{"formula": "LiCa₂SiN₃", "sg": "P2₁/c, #14", "xc": "DFT (r2SCAN)", "RMS atomic displacement (Si, a axis, 298 K) [Å]": 0.075, "r.m.s. amplitude of vibration of silicon parallel to the b axis at 298 K [Å]": 0.067, "root-mean-square displacement of silicon along the c axis at 298 K [Å]": 0.060, "RMS atomic displacement (N, a axis, 298 K) [Å]": 0.091, "r.m.s. amplitude of vibration of nitrogen parallel to the b axis at 298 K [Å]": 0.085, "root-mean-square displacement of nitrogen along the c axis at 298 K [Å]": 0.083}
{"formula": "Li₂ZnW₂O₈", "sg": "P-1, #2", "xc": "DFT (r2SCAN)", "RMS atomic displacement (Li, a axis, 298 K) [Å]": 0.117, "r.m.s. amplitude of vibration of lithium parallel to the b axis at 298 K [Å]": 0.121, "root-mean-square displacement of lithium along the c axis at 298 K [Å]": 0.116, "RMS atomic displacement (Zn, a axis, 298 K) [Å]": 0.084, "r.m.s. amplitude of vibration of zinc parallel to the b axis at 298 K [Å]": 0.092, "root-mean-square displacement of zinc along the c axis at 298 K [Å]": 0.097}
{"formula": "Zn₂FeCr₃O₈", "sg": "R-3m, #166", "xc": "r²SCAN+U", "root-mean-square displacement of oxygen along the c axis at 298 K [Å]": 0.067, "O RMS displacement ⊥ c at 298 K [Å]": 0.067}
{"formula": "ZnGaCrO₄", "sg": "Imma, #74", "xc": "r²SCAN+U", "RMS atomic displacement (Zn, a axis, 298 K) [Å]": 0.070, "r.m.s. amplitude of vibration of zinc parallel to the b axis at 298 K [Å]": 0.069, "root-mean-square displacement of zinc along the c axis at 298 K [Å]": 0.069, "RMS atomic displacement (Ga, a axis, 298 K) [Å]": 0.058, "r.m.s. amplitude of vibration of gallium parallel to the b axis at 298 K [Å]": 0.065, "root-mean-square displacement of gallium along the c axis at 298 K [Å]": 0.061}
{"formula": "K₂ZnSi₂O₆", "sg": "C222₁, #20", "xc": "DFT (r2SCAN)", "RMS atomic displacement (K, a axis, 298 K) [Å]": 0.133, "r.m.s. amplitude of vibration of potassium parallel to the b axis at 298 K [Å]": 0.146, "root-mean-square displacement of potassium along the c axis at 298 K [Å]": 0.136, "RMS atomic displacement (Zn, a axis, 298 K) [Å]": 0.098, "r.m.s. amplitude of vibration of zinc parallel to the b axis at 298 K [Å]": 0.082, "root-mean-square displacement of zinc along the c axis at 298 K [Å]": 0.088}
{"formula": "Gd₃NbO₇", "sg": "P-1, #2", "xc": "DFT (r2SCAN)", "RMS atomic displacement (O, a axis, 298 K) [Å]": 0.079, "r.m.s. amplitude of vibration of oxygen parallel to the b axis at 298 K [Å]": 0.093, "root-mean-square displacement of oxygen along the c axis at 298 K [Å]": 0.088}
{"formula": "CaTe₂O₅", "sg": "P2₁/c, #14", "xc": "DFT (r2SCAN)", "RMS atomic displacement (O, a axis, 298 K) [Å]": 0.128, "r.m.s. amplitude of vibration of oxygen parallel to the b axis at 298 K [Å]": 0.126, "root-mean-square displacement of oxygen along the c axis at 298 K [Å]": 0.116}
{"formula": "Ca2Cu", "sg": "Pnma", "xc": "r²SCAN+rVV10", "RMS atomic displacement (Ca, a axis, 298 K) [Å]": 0.128, "r.m.s. amplitude of vibration of calcium parallel to the b axis at 298 K [Å]": 0.133, "root-mean-square displacement of calcium along the c axis at 298 K [Å]": 0.133, "RMS atomic displacement (Cu, a axis, 298 K) [Å]": 0.140, "r.m.s. amplitude of vibration of copper parallel to the b axis at 298 K [Å]": 0.114, "root-mean-square displacement of copper along the c axis at 298 K [Å]": 0.130}
{"formula": "Ag₂P₂O₇", "sg": "C2/c, #15", "xc": "DFT (r2SCAN)", "RMS atomic displacement (Ag, a axis, 298 K) [Å]": 0.084, "r.m.s. amplitude of vibration of silver parallel to the b axis at 298 K [Å]": 0.122, "root-mean-square displacement of silver along the c axis at 298 K [Å]": 0.102, "RMS atomic displacement (P, a axis, 298 K) [Å]": 0.081, "r.m.s. amplitude of vibration of phosphorus parallel to the b axis at 298 K [Å]": 0.097, "root-mean-square displacement of phosphorus along the c axis at 298 K [Å]": 0.084}
{"formula": "Al₂Se₃", "sg": "Cc, #9", "xc": "r²SCAN+rVV10", "RMS atomic displacement (Al, a axis, 298 K) [Å]": 0.103, "r.m.s. amplitude of vibration of aluminum parallel to the b axis at 298 K [Å]": 0.103, "root-mean-square displacement of aluminum along the c axis at 298 K [Å]": 0.100, "RMS atomic displacement (Se, a axis, 298 K) [Å]": 0.103, "r.m.s. amplitude of vibration of selenium parallel to the b axis at 298 K [Å]": 0.104, "root-mean-square displacement of selenium along the c axis at 298 K [Å]": 0.108}
{"formula": "In₂SnO₅", "sg": "Pnma, #62", "xc": "DFT (r2SCAN)", "RMS atomic displacement (In, a axis, 298 K) [Å]": 0.073, "r.m.s. amplitude of vibration of indium parallel to the b axis at 298 K [Å]": 0.074, "root-mean-square displacement of indium along the c axis at 298 K [Å]": 0.077, "RMS atomic displacement (Sn, a axis, 298 K) [Å]": 0.062, "r.m.s. amplitude of vibration of tin parallel to the b axis at 298 K [Å]": 0.052, "root-mean-square displacement of tin along the c axis at 298 K [Å]": 0.066}
{"formula": "BaSrAg2P2", "sg": "P-3m1", "xc": "r²SCAN+rVV10", "root-mean-square displacement of barium along the c axis at 298 K [Å]": 0.093, "Ba RMS displacement ⊥ c at 298 K [Å]": 0.095, "root-mean-square displacement of strontium along the c axis at 298 K [Å]": 0.091, "Sr RMS displacement ⊥ c at 298 K [Å]": 0.097, "root-mean-square displacement of silver along the c axis at 298 K [Å]": 0.110, "Ag RMS displacement ⊥ c at 298 K [Å]": 0.097}